First-principles data

Calculations on RbCuPdSe₅ (P2₁/m) with r2SCAN meta-GGA yield a cell volume per atom of 26 Å^3/atom.
With r2SCAN meta-GGA, we obtain for a (1 1 1)-oriented surface of Co₂ScO₂(BO₃) (Pbam) a specific surface energy of 1.2 J m⁻².
Calculations on a (0001)-oriented rhombohedral K₂Sn₂O₃ surface with r2SCAN meta-GGA yield an ionization potential (IP) of 2.9 eV.
Calculations on CuMoO₄-III (P1̄) (element: O) with r2SCAN+U yield a surface V_O formation energy of 2.85 eV.
With r2SCAN+rVV10, we obtain for Cu4Sn3Sb (P-6m2) a cell volume per atom of 19 Å^3/atom.
Calculations on the (110) surface of Cd2SnGeN4 (I-4) with r2SCAN meta-GGA yield a specific surface energy of 1.6 J m⁻².
Calculations on Mo₄GaSi₇ (Pm) with r2SCAN meta-GGA yield an E_f of -0.4 eV per atom.
Calculations on a (0001)-oriented Mo₃Se₂S₂₀ surface (P1) (against: water) with band alignment (HSE06, as a correction to r2SCAN+rVV10) yield an energy difference EC − E(H⁺/H₂) at pH 7 (HSE06, vacuum scale) of -0.07 eV, a HSE06 driving force for water oxidation at pH 7 of 1.01 eV and a limiting margin by which the HSE06 band edges straddle the water redox potentials at pH 7 of -0.07 eV.
With r2SCAN meta-GGA, we obtain for Cu₂SiTe₃ (I4̄m2) a net spin moment of 0.0 μB per atom.
Calculations on RhPd2Au3Be4 (Amm2) with SCAN yield a calculated energy gap of 0.0 eV.
Calculations on AcCdSbSe (Pmmn) with r2SCAN+rVV10 yield a cell volume per atom of 32 Å^3/atom.
Calculations on BaAgP (P63/mmc) with r2SCAN meta-GGA yield a r2SCAN electronic dielectric constant of 10.83.
With DD-r2SCANH with spin-orbit coupling, we obtain for CuBeGaSe₃ (P2₁) an offset of the lowest direct gap above the band gap computed with DD-r²SCANH of 0.07 eV.
Calculations on NaNbN₂ (C2/c) with r2SCAN meta-GGA yield an elastic shear modulus of 74 GPa and a Young's modulus of 181 GPa.
Calculations on a neutral missing N atom in NaHf₂N₃ (Fddd) (N-rich limit) with r2SCAN meta-GGA yield an E_f of 3.2 eV.
Calculations on NbS (I41md) with r2SCAN+rVV10 yield an E_f of -1.1 eV per atom.
Calculations on RbMgWN₃ (Cmcm) with HSE06 hybrid DFT yield a calculated energy gap of 1.6 eV.
Calculations on the C interstitial in Ho₃Ni₆Ga₂ (Im3̄m) with r2SCAN meta-GGA (remark: 4f moments left out) yield an interstitial carbon binding energy of 0.53 eV, an effective volume of one added carbon atom of -2.5 Å^3 and a ΔM_tot of the cell on adding one C atom of 0.00 μB.
Calculations on a (0001)-oriented La₂GaAl₃ surface (R3̄m) with RPBE yield an adsorption energy of atomic nitrogen at the GGA-RPBE level of -1.02 eV.
Calculations on a (1 1 1)-oriented LiBa₂YH₄O₂ surface (I4/mmm) with r2SCAN meta-GGA yield a specific surface energy of 0.4 J m⁻².
Calculations on Ba₂CeYTi₂N₆ (P1̄) with r2SCAN meta-GGA (remark: the magnetic order is undecided) yield a largest site-resolved magnetic moment of 0.89 μB, a volume magnetization μ0M of 0.06 T and an energy of the lowest non-ferromagnetic order relative to the ferromagnetic state of 0.0 meV per magnetic atom.
With r2SCAN meta-GGA, we obtain for the (10-10) surface of Sc6As5Se (P-6m2) (remark: on the As side of (10−10), with the saddle 0.31 eV below the gas) a NH₃ dissociation barrier starting from the gas-phase molecule at the r2SCAN level of 0.00 eV.
Calculations on MnAlB (Cmcm) with r2SCAN meta-GGA yield an elastic shear modulus of 106 GPa and a Young's modulus of 250 GPa.
With r2SCAN meta-GGA, we obtain for Mn₃FeSi₄ (R3) an E_f of -0.3 eV per atom.
Calculations on the F interstitial in SnGe₂O₆ (P4₂/mnm) with the study of a defect (r2SCAN, against HSE06's band edges) yield an E_form (mid-gap Fermi level, growth conditions favoring the defect) of 3.94 eV and a mid-gap formation enthalpy ΔHf of the F interstitial (Δμ_F = 0 relative to the element) of 1.52 eV.
With r2SCAN+rVV10, we obtain for GaCr₁₄Te₂₈ (P3̄) (remark: the magnetic order is undecided) a net spin moment of 0.0 μB per atom.
Calculations on TiTaC (P2₁/m) with r2SCAN meta-GGA yield an E_f of -0.7 eV per atom.
Calculations on GaClF₂ (P1̄) with HSE06+D3 yield a calculated minimum direct band gap of 4.64 eV, a calculated E_gap with SO coupling of 4.63 eV, a ρ_calc of 3.34 g/cc and an energy relative to the most stable decomposition products of 22 meV per atom.
Calculations on Mg₂Rh₂Hg (Cmcm) with r2SCAN meta-GGA yield a ρ_calc of 9.40 g/cc, a cohesion energy of 3.24 eV per atom and an electronic density of states at the Fermi level N(EF) of 0.426 per eV per atom.
With HSE06 hybrid DFT, we obtain for TiNbO₃(PO₄) (P2₁) a calculated minimum direct band gap of 4.19 eV.
Calculations on ZrCu₂As₂ (P3̄m1) with r2SCAN meta-GGA yield a cell volume per atom of 17 Å^3/atom.
With r2SCAN+rVV10, we obtain for Li5PbGa3F18 (P321) a net spin moment of 0.0 μB per atom.